Computed values

Calculations on a neutral tin monovacancy in Sb$_2$SnSr$_2$ [P4/mbm] (30-atom cell) with OFR2 yield a D(E) averaged from about 0.4 eV below to about 0.4 eV above E$_F$ of 0.438 states/eV per atom. Calculations on tungsten substituting for molybdenum in Al$_5$Mo [P6$_3$22] (1 in 6) with r2SCAN meta-GGA yield a D(E) averaged from about 0.4 eV below to about 0.4 eV above E$_F$ of 0.182 states/eV per atom.